Simulation summary

Calculations on the aqueous cleavage of the Ti-O bond of Ti(OH)2F-OTi(OH)3 (a cluster model of TiO2) by H2O2 (keeping its O-O bond) (3 further explicit waters, etchant at 1 mol/L, a path on which the metal first binds the new group) with r2SCAN-D4/SMD//B3LYP-D4 (remark: this method missed its lab check; includes the metal's uptake of water; the metal may hold too few waters; forms with a further bridge, which can be much lower, were left out) yield a Gibbs energy of the reactant complex relative to the separated reactants (25 °C) of -2.6 kJ/mol, a Gibbs energy of the first transition state relative to the separated reactants (Ti-O forms, 25 °C) of 7.5 kJ/mol, a Gibbs energy of the first intermediate relative to the separated reactants (with the bond whole and a new group other than water on the metal, 25 °C) of -10.0 kJ/mol, a Gibbs energy of the second transition state relative to the separated reactants (H transfer, 25 °C) of -7.8 kJ/mol, a Gibbs energy of the second intermediate relative to the separated reactants (with the bond whole and a new group other than water on the metal, 25 °C) of -16.1 kJ/mol and a Gibbs energy of the third intermediate relative to the separated reactants (with the bond whole and a new group other than water on the metal, 25 °C) of -67.5 kJ/mol.